- Fe2(S2)(SO4)2·22H2O (P-1): r²SCAN+rVV10 bulk modulus 19 GPa
- MnFeF5 (C2/c): r²SCAN+U bulk modulus 83 GPa
- KNaBaSrIr6Ge6 (P4mm): r2SCAN meta-GGA bulk modulus 55 GPa
- KCN (Pmmn): r2SCAN meta-GGA bulk modulus 18 GPa [experiment: KCN (cubic, Fm-3m): bulk modulus = 14.3 GPa (single crystal, 298 K, derived from single-crystal elastic constants)]
- HfTi8PbSi2C6 (P-3m1): r2SCAN meta-GGA bulk modulus 175 GPa
- Mn2Fe5Be6 (R-3m): DFT (PBEsol) bulk modulus 158 GPa
- Nb3Fe2CoB (Fd-3m): r2SCAN meta-GGA bulk modulus 188 GPa
- orthorhombic NiGe (Pnma): r2SCAN meta-GGA bulk modulus 149 GPa
- MoO2 (I41/amd): r²SCAN+U bulk modulus 182 GPa
- YAl3N4 (Cm): r2SCAN meta-GGA bulk modulus 168 GPa
- SrCuO2 (Cmcm): r2SCAN meta-GGA bulk modulus 101 GPa
- P4S10 (Cc): r²SCAN+D4 bulk modulus 6 GPa
- Rh3PtIn2Sb2 (P2/m): r2SCAN meta-GGA bulk modulus 143 GPa
- Cs2FeO4 (Pnma): r²SCAN+U bulk modulus 26 GPa
- Ta5Ni2C5 (I4/mmm): r2SCAN meta-GGA bulk modulus 295 GPa
- Bi2B6O9 (P321): r²SCAN+rVV10 bulk modulus 41 GPa
- RbAgFeF6 (Imm2): r²SCAN+U bulk modulus 61 GPa
- CuNiO3 (R-3): r2SCAN meta-GGA bulk modulus 218 GPa
- MnCoAs (Pnma): r2SCAN meta-GGA bulk modulus 90 GPa
- BeCN2 (R-3m): r2SCAN meta-GGA bulk modulus 152 GPa
- CdIn2PbAs4 (I-42m): r²SCAN+rVV10 bulk modulus 55 GPa
- SrCa2Cr2O7 (Cmcm): r²SCAN+U bulk modulus 164 GPa
- SrAcFeTaO6 (P-1): r²SCAN+U bulk modulus 147 GPa
- NaZnBi (Pnma): r²SCAN+rVV10 bulk modulus 37 GPa
- ScSiCN (P63mc): r2SCAN meta-GGA bulk modulus 194 GPa
- MnGe2 (I4/mcm): r2SCAN meta-GGA bulk modulus 89 GPa
- MnB4O7 (Pmn21): r²SCAN+U bulk modulus 126 GPa
- NiVO(AsO4) (C2/c): r²SCAN+U bulk modulus 138 GPa
- K3V2O6 (I4/mmm): r²SCAN+U bulk modulus 78 GPa
- LiGaI4 (P21/c): r²SCAN+rVV10 bulk modulus 12 GPa
- Li5AsO (Pnma): r²SCAN+rVV10 bulk modulus 46 GPa
- FeCoNi2Ge2 (P-3m1): r2SCAN meta-GGA bulk modulus 179 GPa